Simulation summary

- (100)-oriented Zr3SiO surface in Cmcm, orthorhombic, 7.0 Å thin film: optPBE-vdW WF 3.43 eV
- W2CoNi in C2/m, (010) surface, 5.5 Å film: hybrid DFT (HSE06) (remark: doubtful) WF 4.00 eV
- (100)-oriented AlGa2Ru3 surface in Cmmm, orthorhombic, 6.3 Å thin film: r2SCAN+SOC WF 4.72 eV
- (001)-oriented InAg2 surface in I4_1/amd, tetragonal, 12.6 Å thin film: DFT (PBEsol) WF 4.30 eV
- (11-20)-oriented ZnCo3 surface in R-3m, rhombohedral, 6.3 Å thin film: HISS WF 4.27 eV
- YSc8 in I4/mmm, (110) surface, 6.9 Å film: DFT (PBEsol) WF 3.05 eV
- SrAg2Al2 in P4/nmm, (110) surface, 4.4 Å film: r2SCAN+SOC WF 3.39 eV
- (010)-oriented BiHfSr2O6 surface in P2_1/c, monoclinic, 6.0 Å thin film: WC (remark: doubtful: a missing or small moment may come from starting with too little spin, or none) WF 4.82 eV
- (101)-oriented Fe2Sr2BaO6 surface in I4/mmm, tetragonal, 7.6 Å thin film: DFT (LDA) (remark: not the ground state) WF 3.34 eV
- (010)-oriented AlZn2CaSi surface in Imm2, orthorhombic, 12.3 Å thin film: hybrid DFT (HSE06) WF 3.78 eV
- LiYbO2, (001) film, about 7 Å thick, with Er for the outermost Yb: DFT (PBEsol) WF 3.65 eV
- (10-10)-oriented In3NiLa3Ge2 surface in P-62m, hexagonal, 6.5 Å thin film: optPBE-vdW WF 3.24 eV
- (010)-oriented VNbTa3 surface in C2/m, monoclinic, 9.1 Å thin film: DFT (PBEsol) WF 4.77 eV
- (11-20)-oriented CrVTaC2 surface in R3m, rhombohedral, 5.9 Å thin film: hybrid DFT (HSE06) (remark: doubtful) WF 3.85 eV
- (11-20)-oriented SnTa4C2P surface in P-6m2, hexagonal, 8.1 Å thin film: r2SCAN+SOC WF 4.22 eV
- (001)-oriented YLa4Se5 surface in I4/m, tetragonal, 9.0 Å thin film: DFT (PBEsol) WF 2.39 eV